Computed values

## PtSbS in P213
r2SCAN+rVV10 results
V/N: 20 Å³ per atom

## Hf3SiN in #63
r2SCAN results
bulk modulus B: 186 GPa

## HfSiO4 in I41/amd
DD-RSH-CAM with spin-orbit coupling results
computed VBM–CBM gap: 8.9 eV
expt.: HfSiO4 (amorphous): band gap = 6.0 eV

## Lu2Te3 in Fddd
r2SCAN+rVV10 results
remark: another defect is cheaper
lowest antisite pair formation energy: 6.65 eV